formula & case & method & remark & result \\
\hline
Ru substituting for one Al atom at a depth of 2.5 Å in Al/Sc-terminated Al3Sc(111) & - & RPBE on rescaled rev-vdW-DF2 geometries & the same calculation in rev-vdW-DF2 missed its lab check on pure metals & substitution energy E_sub (Ru on the Al site, elemental solid reference states) -0.11 eV; energy change on moving the impurity to this site from an equivalent site 4.9 Å below the surface 0.06 eV \\
H/Si(111) at 1 ML coverage (one H atop each surface Si) & band of the Si-H stretch of SiH bonded to three Si (the higher in wavenumber of 2 such; 2 modes per cell) at the reacting site after the step Si-H* + Hf(NEtMe)4 → Si-Hf(NEtMe)3* + HNEtMe, supercell cross-section 1.2 nm² & PBEsol & not checked against measurements; the product may have lower forms; rough, from few k-points & IR band intensity per simulation cell (sum over both field directions parallel to the surface) 0.7 km/mol \\
gaseous WH2F⁻ & quintet, anion of: fluorodihydridotungsten & ωB97M-V//ωB97X-D3(BJ) & - & ΔE_elec(triplet − quintet) 0.20 eV \\
amorphous InGaZnO4 generated with a cooling rate of 270 K/ps & Ga atom (bonded to 4 O; 3.00 Å from the defect) at interstitial H (charge -1; as H on metal; nearest metals Zn at 1.6 Å, In at 2.1 Å, Ga at 2.3 Å, Ga at 2.9 Å and Ga at 3.0 Å) & r²SCAN & not checked against measurements; a learned potential made the glass; usually not the lowest form at this charge; without the cell's charged background, about 0.2 eV higher per unit of positive charge; with the core hole its sign may differ & Ga 1s binding energy shift in the initial-state approximation, relative to the Ga mean in the pristine film 0.06 eV; initial-state contribution to the Ga 1s binding energy shift, referenced to the same atom with no defect present -0.02 eV \\
alpha-quartz SiO2 & technetium-on-silicon substitution (Tc_Si), charge +2, spin 1/2, about C2 symmetry, nucleus: O with 1 Si at 1.73 Å and 1 Tc at 1.75 Å, 1.75 Å from the atom with the most spin, mean of 2 alike & HSE06 & - & isotropic ¹⁷O hyperfine constant A_iso -5.60 MHz; electron–nuclear dipolar coupling constant T for ¹⁷O (A∥ = A_iso + 2T) -14.6 MHz; nuclear quadrupole coupling constant of ¹⁷O -4.19 MHz; asymmetry parameter η 0.49; Voronoi spin population of the atom 0.061 electrons; s-orbital spin population in the atom's PAW sphere 0.001 electrons \\
[PbF3]⁻ anion in water & trigonal pyramid, spin singlet & ωB97M-V/SMD//B3LYP-D4 with no outer waters & - & Wiberg index for the lead–fluorine bond 0.41 \\
H loss from SiH2I2* to give SiHI2* and H* on the Si-terminated (111) facet of CoSi2 already carrying 16.1 Si adatoms per nm² & cell cross-section 1.12 nm^2 & rev-vdW-DF2 & this method missed its lab check on clean surfaces' barriers; the clean surface's value is doubtful; it binds differently on the clean surface & TS energy shift, covered minus clean surface, gas-referenced 0.18 eV \\
bare (0001) surface of α-Al2O3 & F atom (bonded to Mo; F-Mo 1.85 Å) of intact adsorbed MoF6, adsorbed at an areal density of 0.73/nm² & HSE06 ΔSCF on r2SCAN+rVV10 geometries & not checked against measurements; partly dissociated, with a bond stretched by over 18%; at best metastable, as a reacted form is lower; a bond of the surface opens; less sure, as electrons probably drifted into a level that the hole pulls down; a charge-transfer final state, so the main line may lie higher & E_B(F 1s) − E_B(F 1s, F bonded to Mo in MoF6 gas) -3.21 eV \\